r2SCAN+rVV10 predicts that the ligand transfer O* + PCl3 → O-PCl2* + Cl*, which hands Cl to a top Zn atom (originally bonded to 3 O) on adsorbate-free wurtzite ZnO(10-10) (A = 1.34 nm² per surface cell) has a product-state length of the new Cl-Zn bond of 2.29 Å and a product-state length of the new P-O bond of 1.56 Å.
r²SCAN predicts that layered hexagonal (held flat) AlN with Sc on 33.3% of the cation sites (clamped to the wurtzite phase's (0001) plane at -3% biaxial strain, one quasi-random Al32Sc16N48 cell) (remark: not checked against measurements) has a unit-cell edge length a of 3.166 Å and a c-axis lattice parameter of 4.685 Å.
r²SCAN gives an O vacancy holding one H in amorphous InGaZnO4 of low density (4.75 g/cm³) (charge -1, with H bonded to Ga at 1.58 Å, Zn at 2.24 Å, and 2.81 Å from the nearest O) (remark: a learned potential made the glass; this method's wavenumbers just missed their lab check) a largest harmonic wavenumber of the hydrogen vibrations of 1777 cm⁻¹ and a H Bader charge of -0.42 e.
HSE06 on r2SCAN+rVV10 geometries predicts that antipolar o-HfO2 (Pbca) with 9.38% anion-site N doping compensated by V_O on 4.69% of O sites (unstrained Hf32O55N6 supercell) (remark: not checked against measurements) has a theoretical E_gap (counting any defect levels) of 4.87 eV.
r²SCAN predicts that a substitutional O atom (O(Ge)) in germanium-I (at the measured lattice, charge 0, atom: O with 2 Ge at 1.85 Å, part of the defect) has a net Bader charge on O in the ground state of -1.21 e.
PBE0-D3(BJ)//ωB97X-D3(BJ) predicts that the gas-phase ion-pair formation e⁻ + Sn(OH)(acac) → Sn(acac)⁺ + OH⁻ + e⁻ (acac: acetylacetonato) (remark: not checked against measurements) has a thermodynamic threshold energy at 0 K of 7.97 eV.
GGA-PBEsol predicts that Ba-doped m-Hf0.5Zr0.5O2 (P21/c), 3.12 cat% Ba, with 1.56% compensating O vacancies (lattice-matched to the polar phase's (111) plane under 0% biaxial strain, own minimum-energy orientation, cation disorder from a single Zr16Hf15BaO63 SQS) (remark: not checked against measurements; linear only in small fields) has a mean static relative permittivity at constant strain of 26.1, an εzz(0) at fixed strain, z along the film normal, long axis ≈55° and twofold axis ≈55° from z, z within its acute angle of 25.0, a smallest eigenvalue of the static εr tensor at zero strain change of 17.9, an intermediate principal low-frequency dielectric constant at constant strain, ionic plus electronic of 25.2 and a highest principal component of the static clamped-strain permittivity of 35.1.
transition-state theory on rev-vdW-DF2//r2SCAN+rVV10 predicts that Mo(CO)6 adsorbed on a full inhibitor layer of butylphosphonic acid (bound by BuPO3H2 + OH* → PC4H10O3* + H2O; 3.4 per nm²) on a-SiO2 with an OH site density of 4.1 sites/nm² (10 Pa gas pressure, 1.45 nm² cell) (remark: not checked against measurements; one patch of a glass that a learned potential made; the slab has a lower form; with estimated vibrations) has a log10 of the fractional coverage of physisorbed or chemisorbed intact molecules in equilibrium with the gas at 250 °C, not counting reactions of -8.1.
PBE0-D3(BJ)//ωB97X-D3(BJ) predicts that the gas-phase dissociative electron attachment e⁻ + InMe(OSiH3) → In(OSiH3) + CH3⁻ (remark: not checked against measurements) has a thermodynamic threshold energy at 0 K of 0.65 eV.
r2SCAN+rVV10 predicts that an unsupported 8-cation-layer ZrO2 (110) slab cleaved from the monoclinic P21/c phase (surface excess of 1 O per 39 Å² on each side, as peroxo species) (remark: not checked against measurements) has an effective coordination number (ECN) in cation layer 1 from the surface, top and bottom averaged of 5.6, an effective coordination number (ECN) in cation layer 2 from the surface, top and bottom averaged of 6.9, an effective coordination number (ECN) in cation layer 3 from the surface, top and bottom averaged of 6.6 and an effective coordination number (ECN) in cation layer 4 from the surface, top and bottom averaged of 6.7.
rev-vdW-DF2 gives CH3NCH2 adsorbed on the Ni(111) surface an adsorption-induced change in zero-point energy of 0.02 eV, a net atoms-in-molecules (AIM) charge of the adsorbate of -0.40 e, a ΔΦ (after minus before adsorption) at one adsorbate per 0.85 nm² of -0.73 eV and a wavenumber of the stiffest harmonic adsorbate mode of 2975 cm⁻¹.
r2SCAN+rVV10 predicts that a 5-layer stack of WSe2 in AbA BcB CbC BcB AbA stacking (stacking order: bottom → top, anions: uppercase) (remark: not checked against measurements) has an average electrostatic potential at the atoms of layer 2 relative to those of layer 1 (layers numbered from the bottom) of -39.4 mV, an upward e⁻ transfer (layer 1 → layer 2) of 1.33 ×10¹² cm⁻², an average electrostatic potential at the atoms of layer 3 relative to those of layer 2 (layers numbered from the bottom) of -0.5 mV, an upward e⁻ transfer (layer 2 → layer 3) of -0.02 ×10¹² cm⁻², an average electrostatic potential at the atoms of layer 4 relative to those of layer 3 (layers numbered from the bottom) of 0.5 mV and an upward e⁻ transfer (layer 3 → layer 4) of 0.02 ×10¹² cm⁻².
r2SCAN+rVV10 predicts that MeCHO adsorbed on bare Mo(110) (molecular adsorbate, areal density 0.89 nm⁻²) has a deformation energy of the substrate of 0.16 eV, a distortion energy of the adsorbate, E_dist,ads of 2.81 eV, an interaction energy of the deformed adsorbate and surface of -5.38 eV and an Ec^nl contribution to E_ads of -0.34 eV.
LDA gives wurtzite GaN containing 41.7 at.% scandium relative to total cations ((0001) film, equibiaxial strain +3%, one SQS realization, cell contents Ga28Sc20N48) (remark: not checked against measurements) a unit-cell edge length a of 3.402 Å and a c-axis lattice parameter of 4.880 Å.
LDA on r2SCAN geometries gives the γ-line for a rigid shift of 1/2[110] on the (001) plane of trinickel silicide (Ni3Si) [Pm-3m] (d = 1.73 Å between the atomic planes on either side of the cut) (remark: not checked against measurements) an unstable stacking fault energy γ_usf with relaxation only normal to the slip plane of 1676 mJ/m² and a generalised stacking fault energy at complete slip, with relaxation restricted to the normal direction of 656 mJ/m².
r2SCAN on HSE06 geometries gives a N vacancy complexed with a C atom occupying a N lattice site (V(N)–C(N)) in sinoite (disilicon dinitride oxide) (charge -1, spin 1/2, about C1 symmetry, nucleus: Si with 1 O at 1.66 Å, 1 N at 1.75 Å and 1 C at 1.76 Å, 2.99 Å from the atom with the most spin) (remark: the isotropic part lacks core polarization) a ²⁹Si isotropic hyperfine coupling constant of -269 MHz and an axial spin-dipolar term b of the ²⁹Si A-tensor (A∥ = a_iso + 2b) of -17.4 MHz.